{"formula": "orthorhombic TlGaOS", "sg": "Pca21", "xc": "HSE06 hybrid DFT", "calculated minimum vertical gap between the valence and conduction bands [eV]": 2.17, "calculated Eg^SOC [eV]": 1.83, "calculated direct band gap with SOC [eV]": 2.01}
{"formula": "Fr2CdFe(CN)6", "sg": "Fm-3m", "xc": "r2SCAN meta-GGA", "calculated minimum vertical gap between the valence and conduction bands [eV]": 4.72, "calculated Eg^SOC [eV]": 4.52, "calculated direct band gap with SOC [eV]": 4.69}
{"formula": "rhombohedral Mg2SBr2", "sg": "R-3m", "xc": "HSE06 hybrid DFT", "calculated minimum vertical gap between the valence and conduction bands [eV]": 5.23, "calculated Eg^SOC [eV]": 4.95}
{"formula": "triclinic C12H18N4NiO3", "sg": "P-1", "xc": "r²SCAN+rVV10", "calculated minimum vertical gap between the valence and conduction bands [eV]": 1.80}